| Formula | System | Theory | Remark | Harmonic wavenumber of the highest localised defect vibration (host immobilised) [cm-1] | Bader charge q_Bader of that N [e] |
|---|---|---|---|---|---|
| N_O defect in amorphous InGaZnO4 with a low mass density of 4.75 g cm⁻³ | charge -1, as a nitride ion, with N bonded to Ga at 1.85 Å, Zn at 1.95 Å, In at 2.06 Å, Ga at 2.26 Å | r²SCAN | a learned potential made the glass | 770 | -1.57 |